DFT (r2SCAN) run on β-Ga2O3, (Li_Ga + Ca_Ga) complex, charge state -1, at two Ga sites coordinated by 4 O at 1.84–1.87 Å and 6 O at 1.94–2.07 Å, respectively (remark: such values missed their lab check) finished: initial-state shift in O 1s core-electron binding energy (ΔCEBE) from its perfect-crystal value, for a single atom 1.4 Å from the defect center = 1.14 eV, initial-state shift in O 1s core-electron binding energy (ΔCEBE) from its perfect-crystal value, for a single atom 1.8 Å from the defect center = -1.41 eV, initial-state shift in O 1s core-electron binding energy (ΔCEBE) from its perfect-crystal value, for a single atom 2.4 Å from the defect center = 1.41 eV, initial-state ΔEB(O 1s), defective minus perfect crystal, for a single atom 2.7 Å from the defect centre (lower signed value of 2 site types there) = -1.25 eV, initial-state O 1s core-level binding energy shift relative to the pristine crystal for an atom 2.7 Å from the defect center (higher value of 2 inequivalent site types at that distance) = -1.16 eV, initial-state shift in O 1s core-electron binding energy (ΔCEBE) from its perfect-crystal value, for a single atom 2.9 Å from the defect center = -1.36 eV